Simulation summary

r²SCAN run on CuSrSF (P4/nmm, No. 129) finished: bulk modulus B0 = 74 GPa
r2SCAN+U run on NiK₂F₅ (P2₁2₁2₁, No. 19) finished: bulk modulus B0 = 40 GPa
r²SCAN run on Cu₃NiDy₂Si₄ (P-4m2, No. 115) finished: bulk modulus B0 = 133 GPa
r²SCAN run on FeMnB₆ (P-6m2, No. 187) finished: bulk modulus B0 = 219 GPa